First-principles data

crystal; space group; system; functional; remark; result
CaAl2ZrO6; P4/mmm, tetragonal; -; GGA-PBE; -; E_f -2.87 eV per atom
Sr2BiTaO6; Pmm2, orthorhombic; at p = 4 GPa; LDA; doubtful; m_h* (harmonic average over directions) 1.121 m₀